DFT results

Within r2SCAN, ZrHfO4 (zirconium hafnium oxide) [I-4m2] (in the unit cell of ZrTiO4) is found to have a calculated band gap of 4.78 eV. Fe4Co3Pd [P4/mmm] (P4/mmm order with 50% unlike pairs) was studied in PBEsol, where its magnetic moment per atom equals 2.03 μ_B/atom. Within LDA, InSnTe2 [P4/mmm] (+0.5% biaxial strain in the (001) plane) is found to have a N(E) within ~0.2 eV of EF of 0.416 states/eV per atom, an avg. Fermi velocity vF of 6.195 10⁵ m/s, a strain energy of 0.291 meV/atom and a half-trace of the in-plane stress tensor (compression negative) of 0.542 GPa. Within SevenNet-0 (machine-learned potential), RbVMnO6 (rubidium vanadium manganese oxide) [Imma] (+0.75% (100) biaxial strain) is found to have a volume of 14.2 Å3/atom.